Calculated properties

Task: estimate the MS0 result for BiPbAu in F4̄3m (same cell size and shape as AuSnBi).
Answer: density of states N(E) averaged over approximately EF ± 0.2 eV 0.352 states/eV per atom and average band velocity magnitude at EF 8.603 10⁵ m/s